| formula | space group | theory | onset of strong absorption (10 per μm) [eV] | reflectance at 589 nm [%] | refractive index at 589 nm | extinction coefficient at 589 nm | refractive index at 193 nm | extinction coefficient at 193 nm |
|---|---|---|---|---|---|---|---|---|
| Mg8N4H3F | No. 166 | r²SCAN | 3.607 | 14.78 | 2.249 | 0.021 | 2.031 | 1.224 |
| SnPb5O8 | No. 10 | r²SCAN | 2.794 | 21.46 | 2.723 | 0.093 | 2.109 | 1.582 |
| Ca2Pb4Te3Se3 | No. 47 | N12-SX | 2.127 | 41.99 | 4.641 | 0.421 | 0.947 | 2.019 |
| YCuW2O8 | No. 2 | evGW0@r²SCAN | 3.100 | 16.29 | 2.353 | 0.000 | 2.790 | 1.115 |